Computed values

Compound & Symmetry & System & Method & Calculated band gap [eV] \\
\hline
AuMgY₂(110) surface & #123 & t_film = 7.8 Å & HSE06 & 0.00 \\